When F trapped at a vacancy of Ti in RuTi (Pm-3m) (F next to 1 Ru and 4 Ti, one Ru atom moved from its own site to a site of Ti, including the vacancy's formation, F taken from F2 gas, removed Ti referred to the pure element) is calculated with PBEsol on rescaled r²SCAN geometries (remark: not checked against measurements), the E_sol (no ZPE) is 2.20 eV and the solution energy E_sol with r²SCAN ZPE is 2.22 eV.
When an O atom (neighbours Ga at 1.88 Å (which has 4 O), Ga at 1.88 Å (4 O), Ga at 1.97 Å (5 O)) in a-GaZnO (Ga:Zn = 1:1) (melt-quench model no. 5, without defects, 1 eV smearing, energy calibration from the experimental ZnO peak position) is calculated with r²SCAN with a full core hole (remark: not checked against measurements; a learned potential made the glass), the O K-edge XANES peak height (absolute cross section, peak 1 of 2) is 1.49 Mb and the O K-edge XAS peak cross-section (peak 2 of 2) is 0.39 Mb.
When the Al-N pair (Al_Sn–N_O) in tetragonal rutile SnO2 (charge +4, C1 symmetry, atom: the defect's N, with 2 O as neighbours) is calculated with DFT-r2SCAN (remark: the defect has a further local mode, which wasn't calculated), the ω_E (stiffest axis, all other atoms clamped) is 981 cm⁻¹, the Einstein-oscillator wavenumber ν̃_E for one atom vibrating along its second-stiffest axis in an otherwise rigid lattice is 947 cm⁻¹ and the lowest vibrational wavenumber from the single-atom partial Hessian (all other atoms frozen) is 354 cm⁻¹.
When the Hf-vacancy pair (Hf_In–V_Ga) in InGaZnO4 (#10) (with an ordered cation distribution, In sublattice site surrounded by 6 O at 2.19 Å on average, net spin moment 1 μB when the charge is -1 and 0 μB when it is -2) is calculated with HISS, the ΔQ (-1/-2) is 3.88 amu^½ Å and the ΔR_max between charge states -1 and -2 is 0.21 Å.
When P_i migration in TaSi2 (#180) (path involves Si kick-out, forming P_Si) is calculated with PBEsol on rescaled r²SCAN geometries (remark: not checked against measurements), the activation barrier for 3D migration neglecting zero-point vibrational energy is 0.73 eV and the migration energy E_m for three-dimensional diffusion including r2SCAN ZPE is 0.71 eV.
When interstitial O near the interface of SiO2 on Si3N4 (1.5 Å into the amorphous Si3N4 from interface 2, bonded to 3 Si at charge +2, bonded to 2 Si at charge -2, Fermi level at the VBM of amorphous Si3N4, against O2 molecules) is calculated with DFT-r2SCAN (remark: one site in one model; not checked against measurements), the defect formation energy E_f for q = 0 is -0.15 eV.
We ran ωB97M-V/C-PCM//B3LYP-D4 with no outer waters on the cathodic half-reaction [VF5(OH)]⁻ + H⁺ + e⁻ → [VF5(H2O)]⁻ in aqueous medium (remark: the same calculation in ωB97M-V/SMD missed its lab check) and found that its standard reduction potential vs. SHE is 2.08 V.
When an O atom (bonded to C, and to Si of the surface) of intact adsorbed acetylacetone (enol) on clean hexagonal 4H-SiC(11-20) (surface concentration Γ = 0.93 nm⁻²) is calculated with r²SCAN+rVV10 (remark: at best metastable, as a reacted form is lower), the r(O-C) is 1.41 Å, the r(O_ads–Si_surf) is 1.67 Å and the height above the topmost non-hydrogen atom of the adsorbate-free surface is 1.1 Å.
We ran LAK ΔSCF on r²SCAN geometries on an O atom (neighbours Ga at 1.84 Å (which has 4 O), Ga at 1.87 Å (4 O), Ga at 1.94 Å (4 O)) in amorphous Ga2O3 (a-Ga2O3) (pristine structure from quench run 7) (remark: not checked against measurements; a learned potential made the glass) and found that its O 1s core-level binding energy shift relative to the O average in the defect-free film is 0.81 eV.
When a substitutional Pt impurity at the Zn site (Pt_Zn) in wurtzite ZnO (charge -1, spin 1/2, about Cs symmetry, nucleus: Zn with 4 O at 1.98 to 1.99 Å, 2.85 Å from the atom with the most spin, mean of 2 alike) is calculated with PBEsol on HSE06 geometries (remark: the isotropic part lacks core polarization), the a_iso(⁶⁷Zn) is -1.03 MHz and the axial hyperfine parameter b(⁶⁷Zn) (where A∥ = a + 2b) is 1.07 MHz.
When gaseous TiCl3(hfac) (name: trichloro(hexafluoroacetylacetonato)titanium) is calculated with ωB97M-V without VV10//ωB97X-D3(BJ), the electric dipole moment is 3.23 D.
We ran r²SCAN+rVV10 on α-PbO2-type TiO2 with 1 Sc for Ti and 1 V for Ti in 16 formula units (lowest arrangement found, stress-free, space group P1) (remark: not checked against measurements; the α-PbO2-type cell's phonons weren't tested) and found that its smallest unit-cell parameter is 4.544 Å, its second-longest unit-cell edge is 4.895 Å, its largest lattice constant is 5.513 Å, its volume per formula unit is 30.66 Å^3 and its maximum displacement from an ideal lattice site is 0.22 Å.